First-principles data

Within r2SCAN, Cl diffusion along the Σ3 (112)[1-10] symmetric tilt grain boundary in fcc Rh (remark: this method missed its lab check) is found to have an excess energy of Cl on a substitutional site over the most favorable Cl configuration there of 0.00 eV, an energy of the Cl_Rh–V_Rh pair relative to the most stable Cl state there of 0.65 eV and an interstitial or interstitialcy Cl defect energy, with the most stable Cl state there as zero of 0.97 eV.